Calculated properties

Within TM, orthorhombic intermetallic Au5Al3 [Cmmm] (lattice parameters set to Pt5Al3 values) is found to have a density of states within about 0.2 eV of the Fermi level of 0.242 states/eV per atom.

Within DFT-LDA, orthorhombic intermetallic Ta2W6NbCo [Amm2] is found to have a density of states within about 0.2 eV of the Fermi level of 0.670 states/eV per atom, a spin polarisation near the Fermi level of 5.22 % and a largest spin moment on one atom of 1.229 μB.

Within SCAN, Cr2Mn3Al [P4/mmm] is found to have a density of states within about 0.2 eV of the Fermi level of 0.467 states/eV per atom.

Within DFT-LDA, Sb2InSn [P4/mmm] (-1% biaxial strain in the (001) plane) (remark: doubtful: the k-mesh, or the interpolation on it, may be too coarse) is found to have a density of states within about 0.2 eV of the Fermi level of 0.538 states/eV per atom and a mean Fermi velocity of 8.397 10⁵ m/s.

cubic intermetallic HfZrPtCo [F-43m] was studied in optB88-vdW, where its density of states within about 0.2 eV of the Fermi level equals 1.070 states/eV per atom, its mean Fermi velocity equals 3.992 10⁵ m/s, its spin polarisation near the Fermi level equals -7.89 % and its largest spin moment on one atom equals 0.635 μB.

Within TPSS, trigonal hafnium cobalt nickel silicide Hf3CoNi2Si3 [P3m1] (uniaxial strain ε = +4.5% along [0001]) is found to have a density of states within about 0.2 eV of the Fermi level of 0.668 states/eV per atom.

Within DFT (PBEsol), tetragonal Ba2CuO2Cl2 [I4/mmm] (lattice parameters set to Sr2CuO2Cl2 values) is found to have a density of states within about 0.2 eV of the Fermi level of 0.118 states/eV per atom.

orthorhombic intermetallic MoAu2 [Cmcm] was studied in DFT (r2SCAN), where its density of states within about 0.2 eV of the Fermi level equals 0.819 states/eV per atom.

Within r²SCAN+D3(BJ), rhombohedral intermetallic BaMgAgGa [R3m] (at a pressure of 1.5 GPa) is found to have a density of states within about 0.2 eV of the Fermi level of 0.584 states/eV per atom and a mean Fermi velocity of 3.628 10⁵ m/s.

Within GAM, cubic barium strontium iridium selenide Ba2SrIrSe6 [Fm-3m] (remark: doubtful: a missing or small moment may come from starting with too little spin, or none) is found to have a density of states within about 0.2 eV of the Fermi level of 1.477 states/eV per atom.

Within hybrid DFT (HSE06), tetragonal intermetallic La2W [I4/mmm] is found to have a density of states within about 0.2 eV of the Fermi level of 1.022 states/eV per atom and a mean Fermi velocity of 3.824 10⁵ m/s.

tetragonal intermetallic MoNi2Ag [P4/mmm] was studied in rMS-RPBEl, where its density of states within about 0.2 eV of the Fermi level equals 0.687 states/eV per atom and its mean Fermi velocity equals 4.349 10⁵ m/s.

monoclinic cobalt titanium telluride CoTi2Te4 [C2/m] was studied in optB88-vdW, where its density of states within about 0.2 eV of the Fermi level equals 0.779 states/eV per atom.

Within r²SCAN+SOC, MgZr4N5 [Immm] (+3% biaxial strain in the (001) plane) is found to have a density of states within about 0.2 eV of the Fermi level of 0.254 states/eV per atom, an energy relative to the unstrained cell of 32.60 meV/atom and a mean in-plane stress, positive in tension of 14.16 GPa.

orthorhombic titanium tantalum nickel silicide TiTa2NiSi4 [Pmm2] (at a pressure of 3 GPa) was studied in SCAN+rVV10, where its density of states within about 0.2 eV of the Fermi level equals 0.625 states/eV per atom.

Within DFT (r2SCAN), tetragonal intermetallic V2Sn [I4/mmm] is found to have a density of states within about 0.2 eV of the Fermi level of 0.639 states/eV per atom and a mean Fermi velocity of 3.364 10⁵ m/s.

monoclinic FeWS2Se2 [C2/m] was studied in hybrid DFT (HSE06), where its density of states within about 0.2 eV of the Fermi level equals 0.295 states/eV per atom, its spin polarisation near the Fermi level equals -18.15 % and its largest spin moment on one atom equals 3.718 μB.

Within DFT (r2SCAN), rhombohedral BaScB2O6 [R-3] (uniaxial strain ε = -1% along [1-100]) is found to have a density of states within about 0.2 eV of the Fermi level of 0.490 states/eV per atom, an energy relative to the unstrained cell of 0.639 meV/atom and a uniaxial stress, positive in tension of -1.320 GPa.

hexagonal intermetallic SrGa2 [P6/mmm] (uniaxial strain ε = +4.5% along [1-100]) was studied in LAK, where its density of states within about 0.2 eV of the Fermi level equals 0.449 states/eV per atom, its mean Fermi velocity equals 5.402 10⁵ m/s and its uniaxial stress, positive in tension equals 4.410 GPa.

AuCuSb [F-43m] was studied in optB88-vdW, where its density of states within about 0.2 eV of the Fermi level equals 0.358 states/eV per atom, its mean Fermi velocity equals 8.997 10⁵ m/s, its shear modulus (Hill average) equals 4.35 GPa, its Young's modulus (Hill average) equals 12.83 GPa, its elastic constant C11 equals 83.66 GPa and its elastic constant C12 equals 80.32 GPa.

tetragonal intermetallic PtAg3 [I4/mmm] was studied in DFT (r2SCAN), where its density of states within about 0.2 eV of the Fermi level equals 0.268 states/eV per atom, its mean Fermi velocity equals 10.09 10⁵ m/s, its shear modulus (Hill average) equals 38.57 GPa, its Young's modulus (Hill average) equals 105.7 GPa, its elastic constant C11 equals 167.1 GPa and its elastic constant C12 equals 115.0 GPa.

tetragonal barium silver tin phosphide Ba2Ag4Sn3P [P-4m2] was studied in DFT (PBEsol), where its density of states within about 0.2 eV of the Fermi level equals 0.419 states/eV per atom.

tetragonal intermetallic BaPtCdGa2 [I-4m2] was studied in SCAN, where its density of states within about 0.2 eV of the Fermi level equals 0.606 states/eV per atom.

Within DFT (r2SCAN), orthorhombic intermetallic Pd2CdIn5 [Amm2] (at a pressure of 2 GPa) is found to have a density of states within about 0.2 eV of the Fermi level of 0.300 states/eV per atom.

Within AM05, rhombohedral nickel gallium tin oxide NiGaSn2O6 [R3] is found to have a density of states within about 0.2 eV of the Fermi level of 0.329 states/eV per atom, a spin polarisation near the Fermi level of -79.89 % and a largest spin moment on one atom of 1.296 μB.

trigonal intermetallic Ni2Pt [P-3m1] (lattice parameters set to Ir2Pt values) was studied in r²SCAN+SOC, where its density of states within about 0.2 eV of the Fermi level equals 1.284 states/eV per atom, its largest spin moment on one atom equals 0.930 μB and its largest orbital moment on one atom, in size equals 0.071 μB.

Within DFT-LDA, tetragonal intermetallic Hf2FeIr [P4/mmm] is found to have a density of states within about 0.2 eV of the Fermi level of 0.573 states/eV per atom, a mean Fermi velocity of 5.282 10⁵ m/s, a spin polarisation near the Fermi level of 45.05 % and a largest spin moment on one atom of 0.933 μB.

orthorhombic Hf2Ru2SiGe3 [Amm2] (lattice parameters set to Hf2Ni2SiGe3 values) was studied in r²SCAN+rVV10, where its density of states within about 0.2 eV of the Fermi level equals 0.475 states/eV per atom.

Within vdW-DF-cx, Co3Cu3Sn2 [Pmmm] (+2% uniaxial strain along [010]) is found to have a density of states within about 0.2 eV of the Fermi level of 1.026 states/eV per atom, a spin polarisation near the Fermi level of -47.04 % and a largest spin moment on one atom of 0.920 μB.

Li8Hg [I4/mmm] was studied in HSE12s (remark: doubtful: the k-mesh, or the interpolation on it, may be too coarse), where its density of states within about 0.2 eV of the Fermi level equals 0.344 states/eV per atom.

Sr2CuGe [R3m] was studied in DFT (r2SCAN) (remark: doubtful), where its density of states within about 0.2 eV of the Fermi level equals 0.627 states/eV per atom and its mean Fermi velocity equals 3.272 10⁵ m/s.

trigonal intermetallic Ni2Au [P-3m1] (lattice parameters set to Rh2Au values) was studied in DFT (PBEsol), where its density of states within about 0.2 eV of the Fermi level equals 1.685 states/eV per atom, its mean Fermi velocity equals 2.088 10⁵ m/s, its spin polarisation near the Fermi level equals -77.13 %, its shear modulus (Hill average) equals 32.60 GPa, its Young's modulus (Hill average) equals 86.75 GPa and its elastic constant C11 equals 179.9 GPa.